Simulation summary

At the r²SCAN level, P on In's site next to Si on In's site in zinc-blende InP (F-43m) (charge +1, Cs symmetry, local vibrational mode: the 8th highest of 10 found about its light atoms, in a phonon gap) (remark: the defect has a further local mode, which wasn't calculated; further local modes may be missing) shows an angle of the mode eigenvector to a ⟨111⟩ axis at the defect's silicon atom of 16 deg.